With r2SCAN, we obtain for AlAg4Mg (Amm2) a N(EF) of 0.28 per eV per atom. With r2SCAN, we obtain for platinum silicide (R-3m) a N(EF) of 0.28 per eV per atom. With r2SCAN, we obtain for Remeika phase Sn13Co4Ca3 a N(EF) of 0.54 per eV per atom. With r2SCAN, we obtain for PtNiGe2 (Pmc21) a N(EF) of 0.27 per eV per atom.